First-principles data

According to r2SCAN+D3(BJ), Nb3VC2 (P3m1) (+4.5% shear deformation between [1-100] and [11-20]) has a computed Eg of 0.00 eV.